First-principles data

r²SCAN+rVV10//rev-vdW-DF2 run on NH2NH* dissociation into NH2* and NH* on Rh(111) (remark: the same calculation in rev-vdW-DF2 missed its lab check; the slab's lower magnetic state isn't used) finished: activation barrier from the adsorbed reactant = 0.79 eV
PBE0-D3(BJ)//ωB97X-D3(BJ) run on dissociative ionization of gaseous CHF=CH to CHFC⁺ + H + 2e⁻ by electron impact, parent molecule: 2-fluorovinyl radical (remark: not checked against measurements) finished: thermochemical threshold energy at 0 K = 15.10 eV